r2SCAN run on near-interface Si dangling bond (three N neighbours) with an extra S, SiO2 on Si3N4, 6.8 Å into the amorphous Si3N4 from interface 1 (remark: one site in one model; one charge is only metastable; the glass itself may hold the carrier; a lower structure may be missing; the passivant also bonds to other atoms; its rebonding leaves an atom further out short of a bond; the same calculation in HSE06 missed its lab check) finished: transition level above valence band of amorphous Si3N4 (+2/+1) = -0.72 eV